Relaxed structures from a DFT study of B on C's site next to interstitial F in SiC (P63mc); 4H polytype, on the quasi-cubic site of C

They can include metastable forms, forms that only their symmetry keeps from distorting, and reference structures, such as a clean host or a free molecule. Many lattices were held, and may come from another functional. Learned potentials proposed many of the starting structures, and made any amorphous part.

A supercell with the defect (1 B, 79 C, 1 F and 80 Si atoms, charge -1, net moment 1 μB), relaxed in HSE06:
161
Lattice="-6.1558 10.6622 0 7.6948 -2.6655 -10.0772 -12.3116 -5.3311 0" pbc="T T T"
Si 4.626 -2.667 -10.075
Si -3.075 -0.001 -10.075
Si 0.006 -0.02 -10.07
Si 3.073 -0.017 -10.068
Si 6.153 -0.001 -10.075
Si -4.613 2.668 -10.074
Si 1.538 2.657 -10.075
C -6.157 -5.325 -8.185
C -3.101 -5.33 -8.19
C -7.697 -2.657 -8.188
C -4.64 -2.661 -8.19
C -1.612 -2.653 -8.198
C 4.685 -2.654 -8.192
B 1.529 -2.591 -8.249
C -9.229 -0.007 -8.188
C -6.154 0.005 -8.188
C -3.082 0.008 -8.185
C -0.011 0.008 -8.177
C 3.093 0.017 -8.174
C -7.7 2.645 -8.191
C -10.751 2.665 -8.188
C -4.615 2.678 -8.189
C -1.529 2.651 -8.189
C 1.539 2.66 -8.185
C -6.247 5.284 -8.247
C -2.989 5.282 -8.245
C 0.026 5.33 -8.187
Si -4.623 -6.22 -7.56
Si -6.166 -3.551 -7.56
Si -3.11 -3.551 -7.56
Si -0.096 -3.562 -7.558
Si -7.689 -0.885 -7.561
Si -4.62 -0.884 -7.561
Si -1.551 -0.891 -7.554
Si 4.623 -0.889 -7.551
Si -9.226 1.767 -7.56
Si -6.148 1.786 -7.562
Si -3.085 1.787 -7.56
Si -0.005 1.773 -7.555
Si 3.083 1.784 -7.556
Si -7.723 4.423 -7.578
Si -1.51 4.424 -7.574
Si 1.548 4.437 -7.559
Si -4.618 4.489 -7.569
Si -2.986 7.096 -7.553
Si 0.03 7.109 -7.556
Si 1.541 -0.834 -7.491
F -4.613 6.332 -7.004
C -7.688 -6.21 -5.653
C -9.236 -3.55 -5.662
C -3.098 -3.552 -5.662
C -6.163 -3.549 -5.664
C -10.771 -0.891 -5.665
C -7.695 -0.888 -5.666
C -4.619 -0.886 -5.666
C -1.548 -0.881 -5.655
C -12.291 1.78 -5.657
C -9.228 1.775 -5.665
C -6.156 1.775 -5.664
C -3.08 1.78 -5.662
C -0.005 1.779 -5.659
C -10.774 4.443 -5.664
C -7.705 4.439 -5.673
C -1.531 4.441 -5.669
C 1.537 -0.858 -5.613
C -4.618 4.416 -5.641
C -6.236 7.14 -5.614
C -2.999 7.144 -5.611
Si -9.228 -5.323 -5.024
Si -6.152 -5.324 -5.041
Si -7.7 -2.664 -5.045
Si -4.624 -2.663 -5.044
Si -1.574 -2.65 -5.01
Si -9.234 0 -5.046
Si -6.156 0.002 -5.044
Si -3.08 0.007 -5.044
Si -0.008 0.008 -5.023
Si -13.813 2.683 -5.006
Si -10.76 2.668 -5.039
Si -7.691 2.669 -5.046
Si -4.617 2.662 -5.032
Si -1.542 2.671 -5.041
Si 1.536 2.665 -5.041
Si -9.233 5.333 -5.045
Si -6.169 5.339 -5.037
Si -3.066 5.339 -5.035
Si 0.003 5.333 -5.043
Si -4.618 8.003 -5.043
C -10.778 -2.668 -3.152
C -7.703 -2.671 -3.161
C -4.613 -2.669 -3.159
C -12.312 0 -3.152
C -9.239 -0.002 -3.162
C -6.156 -0.005 -3.154
C -3.077 0.001 -3.156
C -7.692 2.664 -3.157
C -12.307 5.331 -3.153
C -9.229 5.327 -3.153
C -9.23 -5.331 -3.14
C -0.005 0.002 -3.138
C -13.831 2.674 -3.123
C -10.766 2.667 -3.149
C -4.618 2.661 -3.144
C -1.542 2.666 -3.149
C -6.16 5.326 -3.141
C -3.074 5.329 -3.141
C -7.709 8.003 -3.126
C -4.617 7.996 -3.144
Si -10.772 -4.443 -2.517
Si -7.691 -4.447 -2.521
Si -12.314 -1.776 -2.521
Si -9.239 -1.776 -2.529
Si -6.157 -1.794 -2.539
Si -3.081 -1.77 -2.515
Si -13.848 0.891 -2.516
Si -10.773 0.89 -2.523
Si -7.701 0.887 -2.534
Si -4.61 0.887 -2.527
Si -1.54 0.891 -2.516
Si -6.154 3.549 -2.515
Si -15.386 3.552 -2.516
Si -12.299 3.56 -2.507
Si -9.226 3.551 -2.518
Si -3.08 3.553 -2.514
Si -10.767 6.216 -2.526
Si -7.695 6.22 -2.515
Si -4.617 6.218 -2.52
Si -6.157 8.884 -2.515
C -6.155 -1.825 -0.663
C -7.707 0.88 -0.65
C -10.769 -4.443 -0.622
C -12.316 -1.776 -0.625
C -9.245 -1.775 -0.641
C -13.853 0.888 -0.621
C -10.78 0.89 -0.63
C -4.601 0.882 -0.645
C -1.532 0.89 -0.624
C -15.389 3.548 -0.621
C -9.224 3.544 -0.621
C -6.155 3.544 -0.616
C -3.082 3.549 -0.617
C -12.304 3.556 -0.616
C -13.85 6.205 -0.636
C -10.763 6.204 -0.638
C -7.692 6.216 -0.618
C -4.618 6.214 -0.621
C -9.225 8.89 -0.629
C -6.15 8.884 -0.62
Si -6.154 -0.048 -0.082
Si -10.777 -2.664 -0.003
Si -7.715 -2.681 -0.02
Si -12.317 0 -0.002
Si -9.244 -0.002 -0.005
Si -13.847 2.666 -0.001
Si -18.462 5.33 0
Si -15.387 5.324 -0.002
Si -9.231 5.32 -0.001
Si -3.081 5.327 -0.001
Si -10.752 7.979 -0.018
Si -7.691 7.996 0
Si -4.615 7.991 -0.001
